TASK on r²SCAN geometries gives substitutionally O-doped InAlP2 (P-4m2, 3.12% of P sites, 6.8×10²⁰ cm⁻³) (ordered alloy, neutral dopants in a periodic supercell, undoped r2SCAN lattice parameters, without SOC) (remark: not checked against measurements) an energy of the conduction valley at 0.21 of the way from Γ to Z relative to the band edge (undoped host) of 0.113 eV, a change on doping in the energy of the conduction valley at 0.21 of the way from Γ to Z relative to the band edge of -0.027 eV, an energy of the conduction valley at R relative to the band edge (undoped host) of 0.117 eV and a change on doping in the energy of the conduction valley at R relative to the band edge of 0.038 eV.
TASK on r²SCAN geometries gives InAlP2 (P-4m2) with Zn on 6.25% of the In sites (6.8×10²⁰ cm⁻³) (ordered alloy, periodic array of neutral dopants, at the undoped r2SCAN lattice, no spin-orbit coupling) (remark: not checked against measurements) an energy of the conduction valley at 0.21 of the way from Γ to Z relative to the band edge (undoped host) of 0.113 eV, a change on doping in the energy of the conduction valley at 0.21 of the way from Γ to Z relative to the band edge of -0.014 eV, an energy of the conduction valley at R relative to the band edge (undoped host) of 0.117 eV and a change on doping in the energy of the conduction valley at R relative to the band edge of -0.014 eV.